thortveitite-type In<sub>2</sub>Si<sub>2</sub>O<sub>7</sub>, Pt<sub>In</sub> center, 1/6 substitution by r2SCAN → substitution energy 5.22 eV
TlKCl<sub>2</sub> (space group No. 123), Sr<sub>K</sub> center, 1/8 substitution by mBEEF → substitution energy 0.12 eV